{"compound": "Ti₅Mg (11-20) surface", "space_group": "P-6m2", "system": "5.8 Å thick layer", "method": "DFT (LDA)", "remark": "doubtful: it includes the strain energy of another functional's geometry", "surface energy [J/m^2]": 1.84}